DFT results

Task: estimate the r²SCAN result for Ge3Sn3N8 [P-6].
Answer: lowest q = 0 optical phonon frequency ν_opt (minus sign if imaginary) -58.28 cm⁻¹